Calculated properties

* HfZrO4 in Pc, Co on Hf's site, polar orthorhombic phase, Hf and Zr in alternate (001) planes, charge -1, spin 2, about C1 symmetry, nucleus: O with 1 Co at 1.86 Å, 1 Hf at 2.19 Å and 1 Zr at 2.23 Å, 1.86 Å from the atom with the most spin: DD-PBE0 on HSE06 geometries isotropic ¹⁷O HFCC -17.3 MHz, anisotropic ¹⁷O hyperfine coupling constant b (A∥ = a + 2b) 3.05 MHz, ¹⁷O nuclear quadrupole coupling e²Qq/h -2.41 MHz, local spin population from Voronoi analysis 0.284 electrons
* amorphous Ga-Zn oxide (Ga:Zn = 1:5), Zn atom (bonded to 4 O; 3.11 Å from the defect) at an O vacancy holding one H (charge -1; as H on metal; the missing O was bonded to 4 Zn; nearest metals Zn at 1.6 Å, Zn at 1.8 Å, Zn at 2.1 Å, Zn at 2.3 Å and Zn at 3.1 Å): HSE06 on r2SCAN geometries (remark: such values missed their lab check; a learned potential made the glass; it may ionize in a larger cell; metals trap two of the electrons, and in HSE06 such forms are almost never as stable as charge +1) zinc-67 quadrupolar coupling C_Q 23.2 MHz